RPA on r2SCAN's orbitals gives an interstitial Ag in porous organosilicate glass (SiCOH) (methyl:Si ratio 2:3) (charge state +1, averaged over cells) (remark: not checked against measurements; the glass is a bond-switching model; a lower path may be missing; from 1 of 3 cells) a change from r2SCAN in the barrier to migrate 10 Å from its lowest site of -0.05 eV.